We ran r²SCAN+rVV10 shifted to the HSE06 gap on Li$_2$ScInCl$_6$ [R$\bar{3}$] and found that its zero-frequency electronic refractive index is 1.81, its high-frequency dielectric constant ε$_∞$ is 3.26, its index of refraction n for 589 nm light is 1.86, its optical birefringence (λ → ∞) is 0.047, its Δn(589 nm) is 0.056 and its Abbe number is 22.

When ScSbTe [Pnma] is calculated with r²SCAN+rVV10 shifted to the HSE06 gap, the zero-frequency electronic refractive index is 5.01, the high-frequency dielectric constant ε$_∞$ is 25.1, the index of refraction n for 589 nm light is 4.98, the optical birefringence (λ → ∞) is 1.287, the Δn(589 nm) is 0.053 and the photon energy hν at the 1 per micron onset of direct absorption is 0.78 eV.